First-principles data

| crystal | symmetry | theory | rigidity modulus [GPa] | Young's modulus E [GPa] |
|---|---|---|---|---|
| CeCu4Al | Cmmm | GGA-PBEsol | 55 | 143 |
| ordered Sr1.5Ca1.5Ru2O7 | P1 | r²SCAN | 65 | 173 |
| Cs2MgCl4 | I4/mmm | r²SCAN | 9 | 23 |
| Cu4Ge | I4/m | r²SCAN | 48 | 130 |